Task: estimate the the study of doping limits (r2SCAN, against HSE06's band edges) result for ordered ZnTe0.5Se0.5 (space group R3m).
Answer: n-type doping limit below the conduction band minimum -0.24 eV and Fermi-level limit for hole doping, measured upward from the top of the valence band -0.68 eV

Q: What does DFT-r2SCAN give for Ba24 Hf5 Mo1 O36 (space group P-3)?
A: The ρ is 6.72 g cm⁻³, the decomposition energy ΔEd (compound minus competing phases) is 56 meV atom⁻¹ and the crystal binding energy relative to isolated atoms is 5.91 eV/atom.

Task: estimate the r2SCANh result for Al1 As12 Ga15 P4 (space group R3m).
Answer: heat of formation -0.50 eV/atom

Task: estimate the DFT-r2SCAN result for Sr2N (space group R-3m) (no spin).
Answer: heat of formation -0.68 eV/atom